Simulation summary

When a neutral V_{Cl} center in RbBrCl2 (space group R-3m) (pure-element reservoirs, 48-atom supercell) is calculated with r2SCAN, the formation energy is 1.31 eV.